DFT results

1. Rb5NaO2Te (P4/mmm), Cl substituting for Te, 1 in 4: DFT (r2SCAN) substitution energy E$_{sub}$ -0.6 eV
2. tetragonal Ge1 Ta1 Y1 (P4/nmm, no. 129): DFT (PBEsol) average volume per atom 21 A^3/atom
3. monoclinic Br4 O1 Rb1 V1 (C2, no. 5), neutral interstitial Br, 28 atoms/cell: HSE06+D3(BJ) calculated energy gap between occupied and unoccupied states 1.473 eV, net spin magnetisation per cell 1 μ_B
4. orthorhombic Hf1 Pd6 Zn5 (Cmmm, no. 65), (010) face, slab thickness = 6.0 Å: rev-vdW-DF2 work function 4.6 eV
5. La8Ir3Te4Se (R-3m): DFT (r2SCAN) mean density of states in a window of roughly ±0.4 eV centred on E$_F$ 0.697 states/eV per atom
6. tetragonal ordered Mg$_{0.2}$Zn$_{0.8}$Se (I-4, no. 82): DFT (PBEsol) average volume per atom 23 A^3/atom
7. tetragonal Fe1 Pt2 (I4$_1$/amd, no. 141), (001) face, slab thickness = 17.2 Å: DFT (PBEsol) work function 5.3 eV
8. LiTl2TiCl6 (R-3), (10-10) surface, 4.0 Å film: DFT-LDA largest single-site spin moment (m$_{max}$) 0.774 μ_B